{"formula": "Al3 As3 Ga1 P1", "sg": "R3m", "case": "(112̄0) surface, 10.0 Å film", "xc": "r2SCAN", "E_vac − E_CBM [eV]": 4.44}
{"formula": "cristobalite-like boron phosphate", "case": "Ge-on-P substitution (Ge_P), 1 in 5", "xc": "HSEsol", "calculated largest eigenvalue gap in the neighborhood of the Fermi level [eV]": 6.983, "calculated gap between the highest occupied and lowest unoccupied levels [eV]": 0.346, "total spin moment per cell [Bohr magnetons]": 1, "highest spin magnetic moment among all atomic sites [Bohr magnetons]": 0.194}
{"formula": "Mo1 Si6 W2", "sg": "Immm", "xc": "PBE", "lattice parameter a [Å]": 3.226, "cell length b [Å]": 7.869, "c-axis length [Å]": 9.678, "density [g/cm^3]": 8.546, "average nearest-neighbor distance [Å]": 2.609, "minimum nearest-neighbour distance [Å]": 2.599}
{"formula": "C40 niobium disilicide", "case": "(0001) surface, 13.1 Å film", "xc": "revPBE", "D(E) averaged from about 0.2 eV below to about 0.2 eV above E_F [states/eV per atom]": 0.649}
{"formula": "phenacite-type germanium nitride", "case": "(0001) surface, 6.2 Å film", "xc": "HSE06@PBE", "E_vac − E_CBM [eV]": 4.82}
{"formula": "ordered Cd₀.₅Zn₀.₅O", "sg": "Cmmm", "xc": "BLYP+D3", "mean atomic volume [A^3/atom]": 15.2}
{"formula": "ordered Ge₂.₅Si₀.₅N₄", "sg": "I4̄", "xc": "HSE06@PBE", "calculated largest eigenvalue gap in the neighborhood of the Fermi level [eV]": 3.751, "calculated gap between the highest occupied and lowest unoccupied levels [eV]": 3.751}
{"formula": "Ga1 S1 Se1 Tl1", "case": "neutral antisite Tl on the Ga sublattice (Tl_Ga) in a sheet, 36-atom cell", "xc": "HSE06@PBE", "VBM depth below vacuum [eV]": 6.03}